Calculated properties

crystal  space group  case  theory  remark  formation enthalpy [eV]
CrHfCN  P3m1  V_Cr^× (site 3 of 3), 48-atom supercell, referenced to the pure elements  MS-PBEl  doubtful: it includes the strain energy of another functional's geometry  4.0